At the r²SCAN level, Ti2CoY2N5 [No. 12] (remark: the magnetic order is undecided) shows a maximum local moment m_max of 1.74 Bohr magnetons, a μ0M of 0.00 T, an absolute value of the spin polarization at EF of 0.00 % and a min(E_non-FM) − EFM of -3 meV per magnetic atom.
According to HSE, Fe2GeO5 [P2/m] has a maximum local moment m_max of 4.01 Bohr magnetons, a μ0M of 0.00 T and a min(E_non-FM) − EFM of -229 meV per magnetic atom.
According to r2SCAN+rVV10, Mn7As3 [No. 5] has a maximum local moment m_max of 4.06 Bohr magnetons, a μ0M of 0.02 T, an absolute value of the spin polarization at EF of 6 % and a min(E_non-FM) − EFM of -75 meV per magnetic atom.
At the r²SCAN level, CrGe3 [No. 65] shows a maximum local moment m_max of 3.23 Bohr magnetons, a μ0M of 0.01 T and an absolute value of the spin polarization at EF of 27 %.
According to r²SCAN, FeLiTe2 [No. 164] has a maximum local moment m_max of 3.54 Bohr magnetons, a μ0M of 0.00 T, an absolute value of the spin polarization at EF of 0.00 % and a min(E_non-FM) − EFM of -116 meV per magnetic atom.
At the r2SCAN+U+rVV10 level, Fe12RbSi16O48 [No. 5] shows a maximum local moment m_max of 3.92 Bohr magnetons, a μ0M of 0.01 T and a min(E_non-FM) − EFM of -38 meV per magnetic atom.
According to r2SCAN+rVV10, Cu2Bi2O5 [No. 15] has a maximum local moment m_max of 0.57 Bohr magnetons, a μ0M of 0.00 T and a min(E_non-FM) − EFM of -76 meV per magnetic atom.
At the r2SCAN+U level, VAl2O4 [No. 166] shows a maximum local moment m_max of 2.15 Bohr magnetons, a μ0M of 0.00 T, an absolute value of the spin polarization at EF of 0.00 % and a min(E_non-FM) − EFM of -165 meV per magnetic atom.
According to r²SCAN, LuYCo2C2 [P42/mcm] has a maximum local moment m_max of 1.33 Bohr magnetons, a μ0M of 0.00 T, an absolute value of the spin polarization at EF of 0.00 % and a min(E_non-FM) − EFM of -62 meV per magnetic atom.
According to r²SCAN, Zn3PtPdIrCoCr [No. 115] has a maximum local moment m_max of 2.70 Bohr magnetons, a μ0M of 0.00 T, an absolute value of the spin polarization at EF of 0.00 % and a min(E_non-FM) − EFM of -87 meV per magnetic atom.
According to r2SCAN+U, NbNiAg3O5 [No. 12] (remark: the magnetic order is undecided) has a maximum local moment m_max of 1.68 Bohr magnetons, a μ0M of 0.00 T and a min(E_non-FM) − EFM of 0.0 meV per magnetic atom.
According to r²SCAN, WIrAg2O6 [No. 11] (remark: the magnetic order is undecided) has a maximum local moment m_max of 0.45 Bohr magnetons and a μ0M of 0.09 T.
At the r2SCAN+rVV10 level, YbSiBr6 [No. 147] (remark: the magnetic order is undecided) shows a maximum local moment m_max of 0.44 Bohr magnetons, a μ0M of 0.02 T, an absolute value of the spin polarization at EF of 100 % and a min(E_non-FM) − EFM of 1 meV per magnetic atom.
At the r²SCAN level, Au2Ca2O3 [No. 25] (remark: the magnetic order is undecided) shows a maximum local moment m_max of 0.12 Bohr magnetons, a μ0M of 0.00 T and an absolute value of the spin polarization at EF of 20 %.
At the r2SCAN+U level, PtNi2CuO5 [No. 74] (remark: the magnetic order is undecided) shows a maximum local moment m_max of 1.67 Bohr magnetons, a μ0M of 0.06 T and an absolute value of the spin polarization at EF of 100 %.
According to r2SCAN+U, Fe2Ti8O19 [Amm2] has a maximum local moment m_max of 4.00 Bohr magnetons, a μ0M of 0.00 T and a min(E_non-FM) − EFM of -159 meV per magnetic atom.